Computed values

PbIn$_2$O$_5$ (#63) / DFT-HSE06 / κ$_L$ along a at 300 K (HSE06, BTE) 6.23 W/(m·K) / bb component of the lattice thermal conductivity tensor at 300 K (BTE with HSE06 force constants) 4.81 W/(m·K) / BTE-predicted c-direction phonon thermal conductivity κ$_{ph}$ at 300 K in HSE06 6.42 W/(m·K) / Λ$_{50}$ at 300 K (phonon BTE, HSE06) 39.9 nm / isotropic average of κ$_l$ at 300 K in the absence of isotopic disorder (HSE06 Boltzmann transport calculation) 5.83 W/(m·K) / 4ph share of the total scattering rate of heat-carrying phonons at 300 K (HSE06 phonon BTE) 11.5 %
Y$_4$Mg$_3$Ir$_2$ (#10) / DFT-r2SCAN / electrical resistivity of a square nanowire 8 nm wide at 300 K (r2SCAN) 54.4 micro-ohm cm
CsMg$_4$Sb$_2$P (#123) / a photodiode's simulation (drift-diffusion, with HSE06's gap and AMSET on r²SCAN's bands) / photodiode 3 dB bandwidth 3.11 GHz / η × f$_{3dB}$ 3.11 GHz / saturation photocurrent density 201.1 A/cm² / quantum efficiency η at λ = 355 nm 100 %
anti-bixbyite Mg$_3$N$_2$ / DFT-HSE06 / computed VBM–CBM gap 2.75 eV; vs experiment: band gap = 2.8 eV (anti-bixbyite)